HSE06 run on F₇SnY (space group P2₁, #4) finished: electronic part of the relative permittivity (εel) = 2.09, index of refraction (n) = 1.45, birefringence = 0.010, below-gap reflectance = 0.033, αe = 8.55 Å³ per formula unit
r2SCAN+U and HSE06 run on Cr₄LaMn₃O₁₂ (space group Im3̄, #204) finished: electronic part of the relative permittivity (εel) = 5.49, phonon contribution to the static permittivity = 9.23, index of refraction (n) = 2.34, birefringence = 0.000, below-gap reflectance = 0.161, αe = 29.1 Å³ per formula unit
HSE06 run on Ag₃NbSe₄ (space group P4̄3m, #215) finished: electronic part of the relative permittivity (εel) = 5.15, index of refraction (n) = 2.27, birefringence = 0.000, below-gap reflectance = 0.151, αe = 31.9 Å³ per formula unit
r²SCAN run on Ga₃Ge₂O₁₄Sr₃Ta (space group P321, #150) finished: electronic part of the relative permittivity (εel) = 3.37, phonon contribution to the static permittivity = 10.6, index of refraction (n) = 1.84, birefringence = 0.063, below-gap reflectance = 0.087, αe = 32.9 Å³ per formula unit
r²SCAN run on pyrochlore Nd₂O₇Sn₂ finished: electronic part of the relative permittivity (εel) = 4.16, phonon contribution to the static permittivity = 12.8, index of refraction (n) = 2.04, birefringence = 0.000, below-gap reflectance = 0.117, αe = 18.3 Å³ per formula unit
r²SCAN run on Mg7SiN6 (space group Ibam) finished: electronic part of the relative permittivity (εel) = 4.84, phonon contribution to the static permittivity = 8.11, index of refraction (n) = 2.20, birefringence = 0.026, below-gap reflectance = 0.141, αe = 21.2 Å³ per formula unit
r2SCAN+U and HSE06 run on CoO₉Se₃Sr₂ (space group P1̄, #2) finished: electronic part of the relative permittivity (εel) = 3.13, phonon contribution to the static permittivity = 5.46, index of refraction (n) = 1.77, birefringence = 0.032, below-gap reflectance = 0.077, αe = 22.5 Å³ per formula unit
r²SCAN run on MgN₄W₂Zn (space group P3̄m1, #164) finished: electronic part of the relative permittivity (εel) = 10.8, phonon contribution to the static permittivity = 10.8, index of refraction (n) = 3.29, birefringence = 0.917, below-gap reflectance = 0.285, αe = 14.3 Å³ per formula unit
HSE06 run on O₆Ti₂V (space group Pnnm, #58) finished: electronic part of the relative permittivity (εel) = 5.67, index of refraction (n) = 2.38, birefringence = 0.268, below-gap reflectance = 0.167, αe = 14.2 Å³ per formula unit
r2SCAN and PBEsol+U run on O₉YZr₄ (space group P1, #1) finished: electronic part of the relative permittivity (εel) = 9.39, phonon contribution to the static permittivity = 16.6, index of refraction (n) = 3.06, birefringence = 1.978, below-gap reflectance = 0.258, αe = 30.2 Å³ per formula unit
r²SCAN run on AuRb (space group Pm3̄m, #221) finished: electronic part of the relative permittivity (εel) = 5.39, phonon contribution to the static permittivity = 3.09, index of refraction (n) = 2.32, birefringence = 0.000, below-gap reflectance = 0.158, αe = 9.76 Å³ per formula unit
HSE06 run on Li(NH3)I (space group Cmc21) finished: electronic part of the relative permittivity (εel) = 2.76, index of refraction (n) = 1.66, birefringence = 0.051, below-gap reflectance = 0.062, αe = 8.35 Å³ per formula unit
HSE06 run on Ca₆GaN₅ (space group P6₃/mcm, #193) finished: electronic part of the relative permittivity (εel) = 4.74, index of refraction (n) = 2.18, birefringence = 0.104, below-gap reflectance = 0.137, αe = 27.5 Å³ per formula unit
HSE06 run on H₆OsSr₂ (space group Fm3̄m, #225) finished: electronic part of the relative permittivity (εel) = 3.89, index of refraction (n) = 1.97, birefringence = 0.000, below-gap reflectance = 0.107, αe = 12.9 Å³ per formula unit
r²SCAN run on Ca3SnH2 (space group Cmcm) finished: electronic part of the relative permittivity (εel) = 11.4, phonon contribution to the static permittivity = 11.6, index of refraction (n) = 3.37, birefringence = 0.253, below-gap reflectance = 0.295, αe = 24.4 Å³ per formula unit
HSE06 run on Ca2Ag3RuO6 (space group C2/m) finished: electronic part of the relative permittivity (εel) = 5.41, index of refraction (n) = 2.33, birefringence = 0.174, below-gap reflectance = 0.159, αe = 25.4 Å³ per formula unit